DFT results

crystal; symmetry; system; method; remark; result
Ca2V2O5; Pbam; -2.4% uniaxial strain along [100]; PBE; not the ground state; "mean density of states in a window of roughly ±0.4 eV centred on E_F 0.515 states/eV per atom; spin polarization around the Fermi energy 56.89 %; largest atomic spin magnetic moment 1.519 μ_B; total energy per atom referenced to zero strain 2.755 meV per atom; uniaxial stress σ (positive in tension) -2.897 GPa"
Ge5C7; Cm; at 6 GPa; PBEsol; -; mean density of states in a window of roughly ±0.4 eV centred on E_F 0.152 states/eV per atom
Pb3SiS8; R-3m; +1.6% biaxial strain in the (0001) plane, other dimensions held; LDA; -; "mean density of states in a window of roughly ±0.4 eV centred on E_F 0.352 states/eV per atom; total energy per atom referenced to zero strain 2.392 meV per atom; half-trace of the in-plane stress tensor (compression negative) 1.064 GPa"
Cu6STe5; Pmm2; +1.5% biaxial strain in the (001) plane; LDA; -; mean density of states in a window of roughly ±0.4 eV centred on E_F 0.508 states/eV per atom